{"compound": "4H-SiC", "system": "Pd(Si), 4H polytype, hexagonal (h) Si site, charge +2", "method": "HSE06", "remark": "from a small supercell, whose images affect the defect strongly", "on-site force constant of Pd (softest direction) [eV/Å²]": 16.2, "on-site force constant of Pd (intermediate direction) [eV/Å²]": 16.6, "on-site force constant of Pd (stiffest direction) [eV/Å²]": 16.6}